Q: What does transition-state theory on r2SCAN+rVV10 (no better than guessing on published processes) give for the initial uptake of tricarbonyl(trimethylenemethane)ruthenium after the inhibitor 3-hexyne (100 Pa; a layer with a one-molecule gap in each cell wherever it stays) on clean Ru(0001) vs. amorphous Al2O3 with 7.2 OH/nm² (partial pressure of the precursor: 10 Pa) (remark: this method missed its lab check on sticking probabilities; first steps on ideal surfaces, not a film's selectivity; one patch of a glass that a learned potential made; the limits are for a further step that takes 1 s or no time; the slab has a lower form; this approach missed its lab check on selectivity; uptake on Ru(0001) is rough)?
A: The lower limit of log10 of the uptake rate on Ru(0001) over that on Al2O3 (150 °C) is -3.8, the lower limit of log10 of the uptake rate on Ru(0001) over that on Al2O3 (250 °C) is -2.9, the lower limit of log10 of the uptake rate on Ru(0001) over that on Al2O3 (350 °C) is -2.3, the upper limit of log10 of the uptake rate on Ru(0001) over that on Al2O3 (150 °C) is -1.5, the upper limit of log10 of the uptake rate on Ru(0001) over that on Al2O3 (250 °C) is -1.0 and the upper limit of log10 of the uptake rate on Ru(0001) over that on Al2O3 (350 °C) is 0.7.